First-principles data

In$_2$GaB$_7$N$_{10}$ (space group P1, #1); r2SCAN; alloy formation enthalpy from the Cm parent compounds InGa$_4$N$_5$ and InB$_4$N$_5$ 57.00 meV/atom